{"compound": "TiAl", "space_group": "P4/mmm", "system": "Cl trapped at a vacancy of Al, Cl next to 4 Ti and 4 Al, including the vacancy's formation, Cl taken from Cl2 gas, removed Al referred to the pure element", "method": "DFT-r2SCAN", "remark": "not checked against measurements; run without spin, though r2SCAN would give the crystal moments", "solution energy (without zero-point energy) [eV]": 1.68, "solution energy (with zero-point energy) [eV]": 1.71}
{"compound": "W on the Ni site at the (011) twin boundary in MnP-type NiSi", "system": "one solute atom per 0.66 nm²", "method": "RPBE", "remark": "not checked against measurements", "Rice-Wang change in the work of separation per solute atom (negative if embrittling) (solute at its most stable site on either fracture surface) [eV]": 0.09}